## bixbyite In2O3 (Ia-3), Zn on In's site, charge 0, spin 1/2, on the In site with 6 O at a mean 2.19 Å, about C2 symmetry, nucleus: In with 6 O at 2.12 to 2.42 Å, 2.42 Å from the atom with the most spin, mean of 2 alike
PBEsol on HSE06 geometries results
remark: a lower, rearranged state exists
quadrupolar coupling constant C<sub>Q</sub> of ¹¹⁵In: -101 MHz
Voronoi spin population of the atom: 0.000 electrons

## monoclinic Ga1 In1 O4 Zn1 (P2/m), F in an interstitial position, Ga and Zn ordered in rows, charge +2, spin 3/2, about Cs symmetry, nucleus: In with 6 O at 2.14 to 2.25 Å, 6.61 Å from the atom with the most spin, mean of 2 alike
PBEsol on HSE06 geometries results
remark: the sign means little, as η is near 1
quadrupolar coupling constant C<sub>Q</sub> of ¹¹⁵In: 139 MHz